Simulation summary

We ran transition-state theory with Eckart tunneling on PBE0-D3(BJ)//ωB97X-D3(BJ) on the gas-phase abstraction Ru(CH2CHCHCH2)(PhEt) + Cl → Ru(cyclo[C(CH2CH2)CHCHCHCHCH])(CH2CHCHCH2) + HCl (PhEt: ethylbenzene) (remark: not checked against measurements; the pair may be trapped as a complex) and found that its log10(k∞/cm³ molecule⁻¹ s⁻¹) at 100 °C is -9.4, its log10(k∞/cm³ molecule⁻¹ s⁻¹) at 200 °C is -9.6, its log10(k∞/cm³ molecule⁻¹ s⁻¹) at 300 °C is -9.8 and its log10(k∞/cm³ molecule⁻¹ s⁻¹) at 400 °C is -10.1.
We ran ωB97M-V/SMD//B3LYP-D4 on the aqueous cleavage of the Si-O bond of Si(CH3)2F-OSiH3 (a cluster model of a low-k organosilicate) by water (3 further explicit waters, in pure water, associative path) (remark: this method missed its lab check; a lower path may exist) and found that its Gibbs free energy of activation ΔG‡ at 25 °C for the greatest climb from the reactants or any previously reached minimum is 107.2 kJ/mol and its log₁₀(k_TST/s⁻¹) per bond (pure H₂O, 25 °C) is -6.0.
When the gas-phase reaction Mo(NEtMe)4 → Mo(NEtMe)3 + NEtMe is calculated with a collision-limit estimate on PBE0-D3(BJ) (remark: not checked against measurements), the log10 of an upper bound on the high-pressure rate constant in s⁻¹ at 200 °C is -6.5, the log10 of an upper bound on the high-pressure rate constant in s⁻¹ at 300 °C is -1.5 and the log10 of an upper bound on the high-pressure rate constant in s⁻¹ at 400 °C is 2.0.
When substitutional C on the W site in tungstenite (WS2) [P63/mmc] is calculated with r²SCAN+rVV10 with HSE06 band edges, the max. stable charge state q is 0.00 e.